Simulation summary

According to PET-OMat-S (machine-learned potential), In7As3Sb4 (space group #160) has a ΔEf of -0.14 eV/atom.
According to r2SCAN meta-GGA, Ag substituting for K (10-fold site) in K3PdH5 (space group P4/mbm) (1 in 12) has a unit-cell parameter a of 7.458 angstrom, a c-axis length of 5.543 angstrom, an average bond length at the dopant site (10 nearest neighbors) of 3.216 angstrom and a ΔV/V (per-atom volumes) of -1.234 %.
According to HSE06 hybrid DFT, a (0 0 1)-oriented surface of Co4HfGe6 (space group #121) (12.8-Å-thick slab) (remark: doubtful: it includes the strain energy of another functional's geometry) has a surface energy σ of 1.43 J m-2.
According to HSE06 hybrid DFT, PdPt2Ni2Ru (space group #119) has a theoretical VBM–CBM gap of 0.00 eV.
At the r2SCAN meta-GGA level, Cu substituting for Al in zinc-blende AlAs (space group F-43m) (1 in 16) shows a unit-cell parameter a of 5.666 angstrom, an average bond length at the dopant site (4 nearest neighbors) of 2.391 angstrom and a ΔV/V (per-atom volumes) of -0.631 %.
According to r²SCAN+D3(BJ)-ATM+SOC, a sheet of TaHf2Se3Te3 (space group #8) (2L) has a WF of 4.74 eV.
At the SevenNet-0 (machine-learned potential) level, Ga2Zn6Mg (space group #71) shows a G_VRH of 9.59 GPa, a VRH Young's modulus of 27.23 GPa, a ν_VRH of 0.420, a longitudinal acoustic velocity (polycrystalline average) of 3.398 km/s, a polycrystalline shear wave velocity of 1.259 km/s and an elastic-constant Debye temperature TD of 165.6 K.
According to GGA-PBEsol, substitutional Co on the Ni site (Co_Ni) in Cu8Ni4Sr (space group #12) (site fraction 1/8) has a unit-cell parameter a of 9.601 angstrom, a unit cell dimension b of 8.370 angstrom, a c-axis length of 4.711 angstrom, an average bond length at the dopant site (10 nearest neighbors) of 2.449 angstrom and a ΔV/V (per-atom volumes) of 0.118 %.